Calculated properties

4H-carborundum, P–Ti complex (P_Si–Ti_Si), 4H polytype, charge 0, spin 1/2, on the quasi-cubic site of Si and the quasi-cubic site of Si, about C1 symmetry, nucleus: Si with 4 C at 1.84 to 1.89 Å, 3.09 Å from the atom with the most spin by DFT-HSE06 (remark: the isotropic part lacks core polarization) → isotropic ²⁹Si hyperfine coupling a -24.5 MHz, axial ²⁹Si hyperfine coupling b (A∥ = a + 2b) -1.78 MHz